When cadmium on the scandium site (Cd_Sc) in rhombohedral ScBi2InO6 (R3, No. 146) (25% Cd substitution) is calculated with BLYP, the M_tot per cell is 0.998 μB and the maximum spin magnetic moment on a single atom is 0.151 μB.
We ran DFT-PBEsol on vanadium on the selenium site in monoclinic AgGaSe2O8 (C2/m, No. 12) (on 1 of 8 sublattice sites) and found that its M_tot per cell is 1 μB and its maximum spin magnetic moment on a single atom is 0.189 μB.